{"formula": "YSc2SiC", "sg": "P4/mmm", "xc": "PBEsol", "remark": "without LO-TO splitting", "top zone-centre optical mode [cm^-1]": 532}